{"compound": "Co2Au3In2Bi", "space_group": "Pmm2", "system": "at 4 GPa", "method": "r²SCAN", "density of states N(E) averaged over approximately E_F ± 0.2 eV [states/eV per atom]": 0.509, "spin polarization near the Fermi level [%]": -43.54, "maximum local spin moment [μB]": 1.752}
{"compound": "Ta3Nb2W3", "space_group": "Immm", "method": "PBEsol", "volume [Å³/atom]": 17}
{"compound": "ZnN", "space_group": "F-43m", "method": "vdW-DF3-opt2", "c44 [GPa]": 44.66, "Poisson's ratio ν_H in the Hill approximation": 0.426}
{"compound": "ScSbS", "space_group": "P4/nmm", "system": "+4.5% uniaxial strain along [001], other dimensions held", "method": "HSE12", "calculated band-gap energy [eV]": 0.0}